When Zn$_{3}$Pt$_{5}$ (space group Cmmm) is calculated with DFT (r2SCAN), the average volume per atom is 14.6 Å^3/atom.

We ran DFT (LDA) on Bi$_{2}$SrO$_{4}$ (space group R$\bar{3}$m) and found that its B$_{0}$ is 81 GPa.

When C$_{4}$H$_{8}$N$_{2}$OS (space group P2$_{1}$/c) is calculated with r2SCAN+D3(BJ), the shortest H–X distance (X in the first shell) is 1.013 Å and the longest center-to-vertex distance in the H coordination polyhedron is 1.096 Å.

We ran DFT (r2SCAN) on NbNiGe$_{2}$ (space group P4/nmm) (ferromagnetically ordered) and found that its DOS within ~0.4 eV of E$_{F}$ is 0.462 states/eV per atom, its spin polarization near the Fermi level is -24.49 % and its largest local magnetic moment (spin contribution) is 0.410 μ_B.

We ran DFT (LDA) on MoSi2-type PdZr$_{2}$ (remark: doubtful: it includes the strain energy of another functional's geometry) and found that its E$_{form}$ is -0.48 eV atom⁻¹.

When AuPd$_{2}$Te$_{6}$ (space group P$\bar{3}$1m) (+2.4% biaxial strain parallel to (0001), zero out-of-plane strain) is calculated with DFT (r2SCAN), the theoretical band-gap energy is 0.00 eV.

We ran DFT (PBEsol) on ScCuSe$_{2}$ (space group P3m1) and found that its m$_{e}$* is 0.64 m_e.

We ran DFT (PBEsol) on PdCo$_{2}$Ni (space group P3m1) and found that its E$_{form}$ is 0.07 eV atom⁻¹.